First-principles data

* Pd$_8$As$_2$Se (No. 12): HSE06 hybrid DFT calculated E$_{gap}$ 0.00 eV
* CaAl$_2$(NH$_2$)$_8$ (No. 7): HSE06 hybrid DFT calculated E$_{gap}$ 4.79 eV
* CeGdO$_2$S (No. 156): HSE06 hybrid DFT calculated E$_{gap}$ 2.73 eV
* Rb$_2$W$_2$O$_3$(O$_2$)$_4$·3H$_2$O (No. 2): HSE06 hybrid DFT calculated E$_{gap}$ 4.83 eV